Calculated properties

At the r²SCAN level, interstitial O in a stack of monoclinic HfO2(010) between TiN(001) electrodes with 3.7 extra O per nm² (6.9 Å from the electrode's outer plane at interface 1, in the monoclinic HfO2, 9.4×10¹³ per cm²) (remark: one site in one model; the defect moves or rebonds away from this site; a lone defect's would differ; only one void was searched; not checked against measurements) shows a defect formation energy, EF set by the metal electrode, μ from the total energy of the O2 molecule of -0.88 eV.

At the HSE06 level, interstitial Cl in a stack of amorphous Al2O3 between Ru(0001) electrodes (2.0 Å from the electrode's outer plane at interface 1, 10.5×10¹³ per cm²) (remark: one site in one model; run without spin; not checked against measurements) shows a defect formation energy, EF set by the metal electrode, μ from the total energy of the Cl2 molecule of -2.54 eV.